When an O atom (bonded to 2 In and 1 Zn; 3.59 Å from the defect) at an O vacancy holding one H (charge -1; as H on metal; the missing O was bonded to 1 In, 1 Ga and 1 Zn; nearest metals Zn at 1.6 Å, Ga at 2.0 Å, In at 2.5 Å, Ga at 3.2 Å and Zn at 3.7 Å) in low-density a-InGaZnO$_{4}$ (ρ = 4.75 g/cm³) is calculated with LAK on r2SCAN geometries (remark: such values missed their lab check; a learned potential made the glass; metals trap two of the electrons, and in HSE06 such forms are almost never as stable as charge +1), the C_Q(¹⁷O) is 5.08 MHz.